PBEsol on HSE06 geometries predicts that an osmium dopant on a gallium site in GaN (gallium(III) nitride) (charge +3, spin 1, about C3v symmetry, nucleus: Ga with 4 N at 1.92 to 2.08 Å, 3.29 Å from the atom with the most spin, mean of 3 alike) (remark: the isotropic part lacks core polarization) has a Fermi contact term for ⁶⁹Ga of 14.1 MHz and an axial hyperfine coupling constant b of ⁶⁹Ga (with A∥ = a + 2b) of 4.06 MHz.